With r²SCAN+rVV10, we obtain for N2H4/a-SiO2 with 4.1 surface Si-CH3 groups per nm² (molecularly adsorbed at 0.69 per nm²) (remark: one small patch, and a learned potential made the glass) a shortest hydrogen bond (N-H···O, from the adsorbate's H to the acceptor) of 2.29 Å, a largest change in N-N bond length on adsorption of 0.005 Å and a largest change in N-H bond length on adsorption of 0.003 Å.
Calculations on Ni(acac)2 on hydroxyl-terminated α-Al2O3(0001) with 15.3 nm⁻² bridging OH (molecularly adsorbed at 0.73 per nm²) with r²SCAN+rVV10 yield a shortest hydrogen bond (O-H···O, from the surface's H to the acceptor) of 2.01 Å and a largest change in Ni-O bond length on adsorption of 0.013 Å.
Calculations on acetic acid adsorbed on Si(100)-(2×1), with one OH and one H on each dimer, and every OH on the same side of the row (coverage 0.85 per nm², intact) with r²SCAN+rVV10 (remark: at best metastable, as a reacted form is lower in r2SCAN+rVV10) yield a shortest hydrogen bond (O-H···O, from the adsorbate's H to the acceptor) of 1.65 Å, a largest change in C-O bond length on adsorption of -0.038 Å, a largest change in O-H bond length on adsorption of 0.030 Å and a largest change in C-H bond length on adsorption of -0.004 Å.
Calculations on adsorbed CF3COOH on the NH-terminated TiN(111) surface, with NH groups occupying all of the next N positions (molecularly adsorbed at 1.08 per nm²) with r²SCAN+rVV10 (remark: an idealized termination) yield a shortest hydrogen bond (O-H···N, from the adsorbate's H to the acceptor) of 1.67 Å, a largest change in O-H bond length on adsorption of 0.063 Å, a largest change in C-O bond length on adsorption of -0.024 Å and a largest change in C-F bond length on adsorption of 0.003 Å.
Calculations on tricarbonyl(2,3-dimethylbutadiene)ruthenium adsorbed on β-Si3N4(0001) with 6.0 NH2 and 6.0 NH per nm² (molecularly adsorbed at 0.67 per nm²) with r²SCAN+rVV10 yield a shortest hydrogen bond (N-H···O, from the surface's H to the acceptor) of 2.26 Å.
Calculations on H2O adsorbed on GaN(0001), with OH on three in four of the top Ga atoms and H2O on the rest (molecularly adsorbed at 0.95 per nm²) with r²SCAN+rVV10 (remark: the slab has an unscreened polarization field; the surface is metastable, as it has a lower form; a bond of the surface opens) yield a shortest hydrogen bond (O-H···O, from the surface's H to the acceptor) of 1.34 Å and a largest change in O-H bond length on adsorption of 0.037 Å.